When Bi3Ba6N2 (I4/mmm) (uniaxial [110] strain of -2%) is calculated with DFT (r2SCAN), the mean transverse strain is 0.511 %.
We ran DFT (r2SCAN) on K2NiF4-type NiLa2O4 (uniaxial [001] strain of +1.5%) (remark: not the ground state) and found that its mean transverse strain is -0.481 %.
When Ni5Co4Mo3 (P4/mmm) (uniaxial [110] strain of -0.75%) is calculated with DFT (r2SCAN), the mean transverse strain is 0.242 %.
We ran DFT-PBEsol on ZnCo3Mn5Nb3 (P3m1) (uniaxial [0001] strain of -1.5%) and found that its mean transverse strain is 0.470 %.
We ran hybrid DFT (HSE06) on PtHgF6 (R-3) (+1.6% uniaxial strain along [0001]) and found that its mean transverse strain is -0.896 %.
We ran DFT-PBEsol on CoFeMn2C4 (I-4) (uniaxial [001] strain of -1.2%) and found that its mean transverse strain is 0.478 %.
When Te2Se (P63mc) (uniaxial [0001] strain of -1.5%) is calculated with HSE06+D3, the mean transverse strain is 0.176 %.
When MoB (molybdenum monoboride) (I41/amd) (uniaxial [001] strain of -3%) is calculated with DFT (r2SCAN), the mean transverse strain is 0.806 %.
When Cd2Zn3S3Se2 (R3m) (+2.4% uniaxial strain along [0001]) is calculated with DFT-PBEsol, the mean transverse strain is -0.683 %.
When FeGa4Al (I4/mcm) (+2% uniaxial strain along [110]) is calculated with DFT-PBEsol, the mean transverse strain is -0.493 %.
We ran r2SCAN+rVV10 on CaNi2Sb2O4Se2 (I4/mmm) (+1.2% uniaxial strain along [110]) and found that its mean transverse strain is -0.269 %.
We ran DFT-PBEsol on Fe2Si (diiron silicide) (P-3m1) (uniaxial [0001] strain of -0.8%) and found that its mean transverse strain is 0.183 %.
We ran DFT (r2SCAN) on ordered In0.75Ga0.25Sb (I-42m) (uniaxial [110] strain of -1%) and found that its mean transverse strain is 0.268 %.
We ran DFT (r2SCAN) on Si3Ge6C (R3m) (uniaxial [0001] strain of +1%) and found that its mean transverse strain is -0.162 %.
We ran DFT (r2SCAN) on AuV (P4/mmm) (uniaxial [001] strain of -3%) (remark: doubtful) and found that its mean transverse strain is 1.580 %.
We ran DFT-PBEsol on CaSrNaKI6 (R3) (uniaxial [11-20] strain of -1%) and found that its mean transverse strain is 0.385 %.
When CoCuCsS2 (I-4m2) (uniaxial [001] strain of +1.5%) is calculated with DFT-PBEsol, the mean transverse strain is -0.342 %.
We ran r2SCAN+D3(BJ) on 1T-niobium disulfide (uniaxial [11-20] strain of +2%) and found that its mean transverse strain is -0.392 %.
When Pd6InTe (P4/mmm) (uniaxial [110] strain of +2%) is calculated with DFT (r2SCAN), the mean transverse strain is -0.726 %.
We ran hybrid DFT (HSE06) on Al2Ga2PAs3 (P3m1) (uniaxial [0001] strain of -1%) and found that its mean transverse strain is 0.179 %.
When Li6UO6 (hexalithium uranate) (R-3m) (uniaxial [1-100] strain of +3%) is calculated with DFT (r2SCAN), the mean transverse strain is -0.855 %.
When 1T-niobium diselenide (P-3m1) (uniaxial [11-20] strain of +2.4%) is calculated with r2SCAN+D3(BJ), the mean transverse strain is -0.495 %.
We ran DFT-PBEsol on ordered Mg0.5Zn0.5Se (P-6m2) (uniaxial [0001] strain of +3%) and found that its mean transverse strain is -0.628 %.
We ran r2SCAN+D3(BJ) on SnW2TaS8 (P3m1) (uniaxial [11-20] strain of +3%) and found that its mean transverse strain is -0.621 %.